Simulation summary

Crystal, Space group, System, Functional, Remark, Result
N on the O site near the a-SiO2/a-InGaZnO4 heterointerface (interface model 2), -, "in the amorphous InGaZnO4, 1.5 Å away from interface 1", DFT-HSE06, one site in one model; one charge is only metastable; the glass itself may hold the carrier; this method missed its lab check, transition level above valence band of amorphous InGaZnO4 (0/-1) 2.78 eV
GaF3(01-12) at its fivefold site, -, "ligand transfer F* + BCl3 → Cl* + BFCl2, which hands Cl to a top Ga atom (originally bonded to 5 F), 2.01 nm² cell", r2SCAN+rVV10, the saddle may be that of another motion, Cl-Ga distance at the transition state (a bond that the reaction forms) 2.17 Å; B-F distance at the transition state (a bond that the reaction forms) 1.37 Å; B-Cl distance at the transition state (a bond that the reaction breaks) 3.18 Å; lower bound on the transition state's imaginary frequency 30 cm-1
the gas-phase dissociative ionization e⁻ + GaMe2(nPr) → GaMe(nPr) + CH3⁺ + 2 e⁻, -, -, ωB97M-V//ωB97X-D3(BJ), not checked against measurements, thermochemical threshold energy at 0 K 12.98 eV
amorphous indium gallium oxide with an atomic In:Ga ratio of 1:5, -, "O atom (bonded to 4 Ga; 3.88 Å from the defect) at an O vacancy holding one H (charge +1; as H on metal; the missing O was bonded to 3 Ga; nearest metals Ga at 1.9 Å, Ga at 2.1 Å, Ga at 2.3 Å, In at 3.0 Å and Ga at 3.4 Å)", LAK on r2SCAN geometries, "such values missed their lab check; a learned potential made the glass; the sign means little, as η is near 1", quadrupole coupling C_Q of ¹⁷O 2.18 MHz
tetragonal (P42/nmc) Hf0.5Zr0.5O2 doped with 6.25 at.% Ti (cation basis), -, "polar-phase (001) in-plane lattice, ε∥ = 0%, this phase in its lowest-energy epitaxial orientation, single quasirandom Hf15Zr15Ti2O64 supercell", DFT-PBEsol, not checked against measurements, shortest edge of the pseudocubic cell 5.014 Å; middle edge of the pseudocubic cell 5.058 Å; longest edge of the pseudocubic cell 5.234 Å
"Ag_4 on Si(111):CH3, one CH3 per outermost Si atom", -, without surface reaction, rev-vdW-DF2, "the same calculation in r2SCAN+rVV10 missed its lab check; the flat form may be barely stable, or a saddle", energy of the heaped or upright form less the flat-lying form -0.10 eV
TiRh3, Pm-3m, "averaged over orientations, single crystal with fully diffuse surfaces", r2SCAN + a Boltzmann size-effect model, not checked against measurements; its bulk resistivity comes from a calculation that missed its lab check, square-wire resistivity at 295 K (5 nm wide) 26.6 μΩ cm; square-wire resistivity at 295 K (10 nm wide) 19.2 μΩ cm; square-wire resistivity at 295 K (20 nm wide) 15.5 μΩ cm; square-wire resistivity at 295 K (50 nm wide) 13.3 μΩ cm
NEt3 adsorbed on α-cristobalite SiO2(101) with 4.9 single silanols per nm², -, "coverage 0.61 per nm², intact", RPBE-D3//r2SCAN+rVV10, the same calculation in r2SCAN+rVV10 missed its lab check, adsorption energy (negative if bound) -0.99 eV